[rev-vdW-DF2] surface reaction CH3CH(C)NCHC_ads → CH3C(C)NCHC_ads + H_ads on single-crystal Ni(111) (remark: this method missed its lab check): forward activation barrier from the adsorbed reactant = 0.55 eV